Calculations on an H atom (neighbours In at 1.86 Å (which has 5 O), In at 2.09 Å (4 O); nearest O at 2.53 and 2.59 Å) at interstitial H (charge -1; as H on metal; nearest metals In at 1.9 Å, In at 2.1 Å, Ga at 3.1 Å, Ga at 3.1 Å and Zn at 3.4 Å) in low-density a-InGaZnO₄ model with ρ = 5.24 g·cm⁻³ with LAK on r²SCAN geometries (remark: such values missed their lab check, which had only other elements; a learned potential made the glass; usually not the lowest form at this charge) yield a ²H NMR quadrupolar coupling parameter C_Q of 0.034 MHz and an asymmetry parameter η of the electric field gradient tensor of 0.88.